Simulation summary

ZrWN2 in P-3m1, no. 164; PBEsol; volume: 10.9 Å^3/atom
Co3GaN in Pm-3m, no. 221; RPBE; electronic density of states near the Fermi level (within about 0.2 eV): 0.561 states/eV per atom; spin polarization near E_F: -39.04 %; largest local magnetic moment (spin contribution): 0.974 μ_B